Ca2RuIrGe2 [Ibam, No. 72] | r²SCAN | avg. Im ε_inter for λ from 800 to 2500 nm: 14
HfSnO4 [I4_1md, No. 109] | r2SCAN shifted to the HSE06 gap | refractive index at 589 nm (E ⊥ c): 1.98 | index of refraction along c at a wavelength of 589 nm: 2.08
SrCaBiF2 [I4mm, No. 107] | r²SCAN | mean net atomic charge of Sr from Bader analysis: 1.55 e | mean net atomic charge of Ca from Bader analysis: 1.57 e | mean net atomic charge of Bi from Bader analysis: -1.38 e | mean net atomic charge of F from Bader analysis: -0.87 e
KTi2V3O12 [R-3c, No. 167] | r²SCAN | basal-plane hole effective mass: 2.0 m_0 | hole effective mass along c: 3.7 m_0
Ba2ThI8 [C2/m, No. 12] | r2SCAN+rVV10 | mean net atomic charge of Ba from Bader analysis: 1.53 e | mean net atomic charge of Th from Bader analysis: 2.25 e | mean net atomic charge of I from Bader analysis: -0.66 e
monazite-type CaSO4 [P2_1/c, No. 14] | r²SCAN | bulk elastic modulus: 76 GPa; vs measured: CaSO4 (anhydrite, Cmcm): bulk modulus 54.9 GPa (298 K, adiabatic, Voigt-Reuss-Hill average)
Y3RuCu [Pmmn] | r²SCAN | average atomic basin volume of yttrium from Bader analysis: 19.0 Å³ | average atomic basin volume of ruthenium from Bader analysis: 32.9 Å³ | average atomic basin volume of copper from Bader analysis: 28.5 Å³
Sr2InRuO6 [Fm-3m] | r²SCAN | magnetic moment: 0.00 μ_B/atom
Cs2TiSeS2 [Cmcm] | r2SCAN+rVV10 | E(VB) − E(VB−1): 0.00 eV
La4BiSb2P [P2/m, No. 10] | r2SCAN+rVV10 | calculated fundamental gap including spin–orbit effects: 0.00 eV
K2TiF6 [P-3m1, No. 164] | r²SCAN | average atomic basin volume of potassium from Bader analysis: 18.4 Å³ | average atomic basin volume of titanium from Bader analysis: 6.4 Å³ | average atomic basin volume of fluorine from Bader analysis: 14.4 Å³
CsSrMnS4 [P21/m] | r2SCAN+rVV10 | Js: 0.12 T